DFT results

formula & space group & functional & remark & ΔH$_f$ [eV per atom] \\
\hline
Hf$_2$CN$_4$ & P-3m1, trigonal & optB88-vdW & - & -1.4 \\
La$_2$AlSi & P2$_1$/m, monoclinic & r2SCAN+D4 & - & -0.6 \\
LaCoGe3 & I4mm & HSE06 & doubtful: it includes the strain energy of another functional's geometry & -0.5 \\
Ta$_2$MoSi$_2$ & P4/mbm, tetragonal & PBEsol & - & -0.5 \\
CuCd$_2$InS$_4$ & I-42m, tetragonal & LDA & doubtful: it includes the strain energy of another functional's geometry & -0.6 \\
AgIn5 & Cmmm & r2SCAN & - & 0.0 \\
Hf2TaSn2Se10 & C2/m & mBEEF & doubtful: it includes the strain energy of another functional's geometry & -0.8 \\
MgPtO$_3$ & R3c, rhombohedral & r2SCAN & - & -1.6 \\